Simulation summary

bare Ru(0001), RuO4 adsorbed on a full inhibitor layer of thiophene (bound by thiophene → C4H4S*; 2.5 per nm²), less one molecule per cell,, 1.57 nm² cell / transition-state theory on optB88-vdW//r2SCAN+rVV10 (remark: not checked against measurements; with estimated vibrations) / activation energy of non-dissociative desorption at 250 °C (Arrhenius): 3.38 eV / log10(k_des/s⁻¹) for molecular desorption at 150 °C: -22.6 / log10(k_des/s⁻¹) for molecular desorption at 250 °C: -14.9 / log10(k_des/s⁻¹) for molecular desorption at 350 °C: -9.6
clean TiN(100) surface, MoOCl4 adsorbed on a full inhibitor layer of butylphosphonic acid (bound by BuPO3H2 → PC4H10O3* + ½ H2; 5.6 per nm²), less one molecule per cell,, 1.78 nm² cell / transition-state theory on rev-vdW-DF2//r2SCAN+rVV10 (remark: not checked against measurements; each molecule is taken to wait as the bound ion; the adsorbed precursor is ionized, so this holds only at about one per cell; with estimated vibrations) / activation energy of non-dissociative desorption at 400 °C (Arrhenius): 1.30 eV / log10(k_des/s⁻¹) for molecular desorption at 250 °C: 4.0 / log10(k_des/s⁻¹) for molecular desorption at 400 °C: 6.8 / log10(k_des/s⁻¹) for molecular desorption at 550 °C: 8.6
amorphous Si3N4 surface with 4.3 NH2 nm⁻² and 4.3 NH nm⁻², TiCl4 adsorbed on a full inhibitor layer of acetic acid (bound by AcOH + NH2* → C2H3O2* + NH3; 4.3 per nm²), less one molecule per cell,, 1.16 nm² cell / transition-state theory on ωB97M-V//r2SCAN+rVV10 (remark: not checked against measurements; one patch of a glass that a learned potential made; the slab has a lower form; with estimated vibrations) / activation energy of non-dissociative desorption at 250 °C (Arrhenius): 1.55 eV / log10(k_des/s⁻¹) for molecular desorption at 150 °C: -1.1 / log10(k_des/s⁻¹) for molecular desorption at 250 °C: 2.4 / log10(k_des/s⁻¹) for molecular desorption at 350 °C: 4.8
a-SiO2 slab with 4.1 surface OH per nm², tris(acetylacetonato)iridium adsorbed on a full inhibitor layer of (dimethylamino)trimethylsilane (bound by SiMe3(NMe2) + H* → SiC3H9* + C2H7N; 2.8 per nm²), 1.45 nm² cell / transition-state theory on optB88-vdW//r2SCAN+rVV10 (remark: not checked against measurements; crowded by its periodic images; one patch of a glass that a learned potential made; the slab has a lower form; with estimated vibrations) / activation energy of non-dissociative desorption at 250 °C (Arrhenius): 1.13 eV / log10(k_des/s⁻¹) for molecular desorption at 150 °C: 5.4 / log10(k_des/s⁻¹) for molecular desorption at 250 °C: 8.0 / log10(k_des/s⁻¹) for molecular desorption at 350 °C: 9.7